Computed values

Ag5CuF8 [Cm] was studied in r2SCAN+U, where its electrons per atom (filled shells, Ag 4d) equals 9.8, its band centre from the valence band top (filled shells, Ag 4d) equals -1.65 eV, its electrons per atom (filled shells, Cu 3d) equals 9.1, its band centre from the valence band top (filled shells, Cu 3d) equals -3.66 eV, its electrons per atom (filled shells, F 2p) equals 5.7 and its band centre from the valence band top (filled shells, F 2p) equals -3.87 eV.
CHf2P [P63/mmc] was studied in r2SCAN, where its electrons per atom (filled shells, Hf 5d) equals 2.9, its electrons per atom (filled shells, C 2p) equals 3.4, its band centre from the Fermi level (filled shells, C 2p) equals -3.40 eV, its electrons per atom (filled shells, P 3p) equals 3.8 and its band centre from the Fermi level (filled shells, P 3p) equals -3.38 eV.
Sc2Pt4ZnSi3 [P-4m2] was studied in r2SCAN, where its electrons per atom (filled shells, Sc 3d) equals 1.8, its band centre from the Fermi level (filled shells, Sc 3d) equals -2.28 eV, its electrons per atom (filled shells, Pt 5d) equals 9.0, its band centre from the Fermi level (filled shells, Pt 5d) equals -4.59 eV, its electrons per atom (filled shells, Zn 3d) equals 9.9 and its band centre from the Fermi level (filled shells, Zn 3d) equals -7.57 eV.
Within r2SCAN+rVV10, Co2PdSe12Sn4 [C2/m] is found to have an electrons per atom (filled shells, Sn 5p) of 2.1, an electrons per atom (filled shells, Se 4p) of 4.4 and a band centre from the valence band top (filled shells, Se 4p) of -3.02 eV.
Ge2InLiO6 [C2/c] was studied in r2SCAN, where its electrons per atom (filled shells, Ge 4p) equals 1.0, its band centre from the valence band top (filled shells, Ge 4p) equals -3.83 eV, its electrons per atom (filled shells, O 2p) equals 5.0 and its band centre from the valence band top (filled shells, O 2p) equals -2.08 eV.
C15H20N2O2 [C2] was studied in r2SCAN+rVV10, where its electrons per atom (filled shells, C 2p) equals 2.8, its band centre from the valence band top (filled shells, C 2p) equals -4.72 eV, its electrons per atom (filled shells, H 1s) equals 0.6, its band centre from the valence band top (filled shells, H 1s) equals -5.38 eV, its electrons per atom (filled shells, O 2p) equals 4.9 and its band centre from the valence band top (filled shells, O 2p) equals -3.73 eV.
Within r2SCAN+U, La2CoRhO6 [C2/m] is found to have an electrons per atom (filled shells, Rh 4d) of 7.0, a band centre from the Fermi level (filled shells, Rh 4d) of -3.32 eV, an electrons per atom (filled shells, O 2p) of 4.9 and a band centre from the Fermi level (filled shells, O 2p) of -3.41 eV.
Ba2F14Fe2Zn [Pc] was studied in r2SCAN+U, where its electrons per atom (filled shells, F 2p) equals 5.6 and its band centre from the valence band top (filled shells, F 2p) equals -2.45 eV.
Within r2SCAN, Nb6Zn6N [Fd-3m] is found to have an electrons per atom (filled shells, Nb 4d) of 4.4, a band centre from the Fermi level (filled shells, Nb 4d) of -2.17 eV, an electrons per atom (filled shells, Zn 3d) of 9.9, a band centre from the Fermi level (filled shells, Zn 3d) of -7.64 eV, an electrons per atom (filled shells, N 2p) of 4.0 and a band centre from the Fermi level (filled shells, N 2p) of -5.79 eV.
Co3Cu2La [P6/mmm] was studied in r2SCAN, where its electrons per atom (filled shells, Cu 3d) equals 9.7 and its band centre from the Fermi level (filled shells, Cu 3d) equals -3.41 eV.
BRh2 [Pnma] was studied in r2SCAN, where its electrons per atom (filled shells, Rh 4d) equals 8.1, its band centre from the Fermi level (filled shells, Rh 4d) equals -3.15 eV, its electrons per atom (filled shells, B 2p) equals 2.3 and its band centre from the Fermi level (filled shells, B 2p) equals -4.62 eV.
Within r2SCAN, Au3Ge4La2Sn [P-4m2] is found to have an electrons per atom (filled shells, Sn 5s) of 1.4, a band centre from the Fermi level (filled shells, Sn 5s) of -7.83 eV, an electrons per atom (filled shells, Sn 5p) of 2.4, a band centre from the Fermi level (filled shells, Sn 5p) of -4.54 eV, an electrons per atom (filled shells, Ge 4s) of 1.5 and a band centre from the Fermi level (filled shells, Ge 4s) of -8.94 eV.
Y2IrZn [P21/m] was studied in r2SCAN, where its electrons per atom (filled shells, Y 4d) equals 2.2, its band centre from the Fermi level (filled shells, Y 4d) equals -2.13 eV, its electrons per atom (filled shells, Ir 5d) equals 8.2, its band centre from the Fermi level (filled shells, Ir 5d) equals -2.55 eV, its electrons per atom (filled shells, Zn 3d) equals 9.9 and its band centre from the Fermi level (filled shells, Zn 3d) equals -7.51 eV.
ordered YSe0.75S0.25 [Pm-3m] was studied in r2SCAN, where its electrons per atom (filled shells, Y 4d) equals 2.2, its electrons per atom (filled shells, Se 4p) equals 4.6, its band centre from the Fermi level (filled shells, Se 4p) equals -5.40 eV, its electrons per atom (filled shells, S 3p) equals 4.7 and its band centre from the Fermi level (filled shells, S 3p) equals -5.38 eV.
AuScSnTe3 [Cmcm] was studied in r2SCAN+rVV10, where its electrons per atom (filled shells, Au 5d) equals 9.6, its band centre from the Fermi level (filled shells, Au 5d) equals -5.24 eV, its electrons per atom (filled shells, Sc 3d) equals 1.8, its band centre from the Fermi level (filled shells, Sc 3d) equals -2.74 eV, its electrons per atom (filled shells, Sn 5s) equals 1.9 and its band centre from the Fermi level (filled shells, Sn 5s) equals -6.76 eV.
Au3La4Sn [Pmm2] was studied in r2SCAN, where its electrons per atom (filled shells, La 5d) equals 2.1, its band centre from the Fermi level (filled shells, La 5d) equals -2.11 eV, its electrons per atom (filled shells, La 4f) equals 0.2, its band centre from the Fermi level (filled shells, La 4f) equals -1.86 eV, its electrons per atom (filled shells, Au 5d) equals 9.5 and its band centre from the Fermi level (filled shells, Au 5d) equals -4.97 eV.